SrCaMg<sub>2</sub>Sn<sub>2</sub> (No. 156)
functional: r²SCAN
DOS(E<sub>F</sub>): 0.076 per eV per atom

VRh<sub>6</sub>Pt<sub>5</sub> (No. 65)
functional: r²SCAN
DOS(E<sub>F</sub>): 1.00 per eV per atom

Sc<sub>4</sub>CuZn (No. 123)
functional: r²SCAN
3d-projected electron count per Sc site in the occupied bands: 2.0
band center ε_3d − E<sub>F</sub> of occupied Sc states: -1.17 eV
3d-projected electron count per Cu site in the occupied bands: 9.7
band center ε_3d − E<sub>F</sub> of occupied Cu states: -3.35 eV
3d-projected electron count per Zn site in the occupied bands: 9.9
band center ε_3d − E<sub>F</sub> of occupied Zn states: -7.21 eV

NaAc(CN<sub>2</sub>)<sub>2</sub> (No. 97)
functional: r²SCAN
m<sub>e</sub>* in the ab plane: 0.73 m_e
electron effective mass along c: 1.0 m_e

Ta5Pd2 (I4/mmm)
functional: r²SCAN
density of states at the Fermi energy including spin-orbit interaction: 0.82 per eV per atom

HfZrSi2 (Pmn21)
functional: r²SCAN
bulk modulus: 154 GPa

HgHfF<sub>6</sub> (No. 148)
functional: r²SCAN shifted to the HSE06 gap
refractive index perpendicular to the c axis at 589 nm: 1.53
n<sub>c</sub>(589 nm): 1.55

NaLi2SbBr6 (R3)
functional: r²SCAN+rVV10
shortest Li–Br distance: 2.62 angstrom
shortest Sb–Br distance: 2.77 angstrom
shortest Na–Br distance: 2.89 angstrom

Sr<sub>3</sub>Cu<sub>2</sub>Cd<sub>2</sub>As<sub>4</sub> (No. 164)
functional: r²SCAN
electric field gradient (EFG) V<sub>zz</sub> at copper nuclei: 9.05 ×10²¹ V/m²
quadrupole asymmetry parameter for copper: 0.00
Cu NQCC (absolute value): 48.1 MHz
position of the highest-frequency peak in the copper NQR spectrum: 24.1 MHz
electric field gradient (EFG) V<sub>zz</sub> at cadmium nuclei: 4.36 ×10²¹ V/m²
quadrupole asymmetry parameter for cadmium: 0.00

CrCu5Ga2 (P4/mmm)
functional: r²SCAN with spin–orbit coupling
magnetocrystalline anisotropy coefficient: 0.13 MJ/m³
MAE: 0.085 meV per magnetic atom

C<sub>18</sub>H<sub>9</sub>Cl<sub>2</sub>N<sub>3</sub>O<sub>3</sub> (No. 2)
functional: r²SCAN+rVV10
shortest H–N distance: 1.02 angstrom
shortest C–H distance: 1.08 angstrom
shortest C–N distance: 1.15 angstrom
shortest C–O distance: 1.22 angstrom
C–C nearest-neighbor distance: 1.38 angstrom
shortest C–Cl distance: 1.73 angstrom

Sr<sub>2</sub>MgBiSb (No. 36)
functional: r²SCAN+rVV10
electric field gradient (EFG) V<sub>zz</sub> at magnesium nuclei: 0.77 ×10²¹ V/m²
quadrupole asymmetry parameter for magnesium: 0.77
Mg NQCC (absolute value): 3.73 MHz
position of the highest-frequency peak in the magnesium NQR spectrum: 1.02 MHz
electric field gradient (EFG) V<sub>zz</sub> at bismuth nuclei: -20.1 ×10²¹ V/m²
quadrupole asymmetry parameter for bismuth: 0.34

CsTlGeBr<sub>4</sub> (No. 107)
functional: r²SCAN+rVV10
electric field gradient (EFG) V<sub>zz</sub> at germanium nuclei: -0.59 ×10²¹ V/m²
quadrupole asymmetry parameter for germanium: 0.00
Ge NQCC (absolute value): 2.78 MHz
position of the highest-frequency peak in the germanium NQR spectrum: 0.463 MHz

Co<sub>4</sub>RhPd (No. 216)
functional: r²SCAN
bulk modulus: 209 GPa

FeCuZn4 (C2/m)
functional: r²SCAN
plasma frequency ω<sub>p</sub>: 5.01 eV
√⟨v_F²⟩: 6.18 ×10⁵ m/s
bulk resistivity × electron mean free path: 13.6 ×10⁻¹⁶ Ω m²
minimum plasma frequency: 4.36 eV
ω<sub>p</sub>,max: 5.90 eV
ρ × λ (best axis): 11.2 ×10⁻¹⁶ Ω m²

Rb<sub>2</sub>ZrS<sub>4</sub> (No. 61)
functional: r²SCAN+rVV10
electron effective mass along the b axis: 5.3 m_e
conduction-band effective mass along a: 5.6 m_e
electron effective mass along c: 18 m_e